Simulation summary

When PtCrTe2(11-20) surface [P-3m1] (6.2 Å slab) is calculated with DFT (PBEsol), the specific surface energy is 0.6 J/m^2.
When the (110) surface of LiAlF4 [P-43m] (11.7 Å film) is calculated with SevenNet-0 (machine-learned potential), the specific surface energy is 0.3 J/m^2.
We ran PBEsol+D3(BJ) on the (100) surface of InAl2AsSb2 [I-4m2] (8.6 Å film) (remark: doubtful: it includes the strain energy of another functional's geometry) and found that its specific surface energy is 0.8 J/m^2.
When ordered RuGe0.5Si0.5(100) surface [P21] (4.8 Å slab) is calculated with DFT (PBE), the specific surface energy is 1.7 J/m^2.
When ordered InSb0.5As0.5(100) surface [P-4m2] (15.9 Å slab) is calculated with optB88-vdW (remark: doubtful: it includes the strain energy of another functional's geometry), the specific surface energy is 0.5 J/m^2.
We ran DFT (PBEsol) on the (100) surface of HfZrSi2 [P21/c] (12.2 Å film) and found that its specific surface energy is 2.2 J/m^2.
We ran DFT (PBEsol) on the (110) surface of zinc-blende CdTe [F-43m] (6.9 Å film) and found that its specific surface energy is 0.3 J/m^2.
We ran MACE-MPA-0 (machine-learned potential) on BN(110) surface [F-43m] (3.8 Å slab) and found that its specific surface energy is 2.4 J/m^2.
When hcp Al(10-10) surface [P63/mmc] (12.4 Å slab) is calculated with EAM (force field), the specific surface energy is 0.7 J/m^2. When Al (Fm-3m) is measured, the mean surface energy is 0.98 J/m² (solid-vapor surface).
We ran r2SCAN meta-GGA on TaHfB2(110) surface [P4/mmm] (7.0 Å slab) and found that its specific surface energy is 2.3 J/m^2.
When AlCuRu(110) surface [F-43m] (9.9 Å slab) is calculated with MS2 (remark: doubtful: it includes the strain energy of another functional's geometry), the specific surface energy is 0.2 J/m^2.
We ran r2SCAN meta-GGA on ilmenite-type BiNaO3(11-20) surface (11.2 Å slab) and found that its specific surface energy is 1.0 J/m^2.
When TaCr3CN3(11-20) surface [P3m1] (4.1 Å slab) is calculated with MACE-MPA-0 (machine-learned potential), the specific surface energy is 2.0 J/m^2.
When the (11-20) surface of In2AlP2As [P3m1] (8.3 Å film) is calculated with r²SCAN+D3(BJ) (remark: doubtful: it includes the strain energy of another functional's geometry), the specific surface energy is 0.9 J/m^2.
We ran DFT (PBE) on InScCs2F6(110) surface [Fm-3m] (13.4 Å slab) and found that its specific surface energy is 0.1 J/m^2.
When orthorhombic BaH2(010) surface (6.2 Å slab) is calculated with optB88-vdW (remark: doubtful: it includes the strain energy of another functional's geometry), the specific surface energy is 0.6 J/m^2.
When Heusler ZnCo2Ge(110) surface (8.0 Å slab) is calculated with MACE-MPA-0 (machine-learned potential), the specific surface energy is 1.3 J/m^2.
When the (111) surface of antifluorite Mg2Ge [Fm-3m] (7.3 Å film) is calculated with PW91 (remark: doubtful: it includes the strain energy of another functional's geometry), the specific surface energy is 0.6 J/m^2.
When the (010) surface of TiNbAl4 [Amm2] (3.9 Å film) is calculated with DFT (PBE), the specific surface energy is 1.9 J/m^2.
We ran PET-MAD-S 1.6+D3(BJ) (machine-learned potential) on the (11-20) surface of Na6SbBi [P-6m2] (13.4 Å film) and found that its specific surface energy is 0.5 J/m^2.
We ran DFT-LDA on TiClF(11-20) surface [P63/mmc] (4.0 Å slab) and found that its specific surface energy is 0.4 J/m^2.
When ordered TaAs0.5P0.5(11-20) surface [P-6m2] (8.4 Å slab) is calculated with DFT (PBE), the specific surface energy is 2.2 J/m^2.
When the (0001) surface of Na3As-type Rb3As [P63/mmc] (10.9 Å film) is calculated with PET-OMat-S (machine-learned potential), the specific surface energy is 0.1 J/m^2.
When TiSi(100) surface [Cmmm] (10.9 Å slab) is calculated with BLYP (remark: doubtful: it includes the strain energy of another functional's geometry), the specific surface energy is 0.9 J/m^2.